First-principles data

Calculations on tetragonal Mg2Ag2In (space group I4mm, #107) (no spin) with DFT (r2SCAN) yield a cell volume per atom of 19.4 A^3/atom.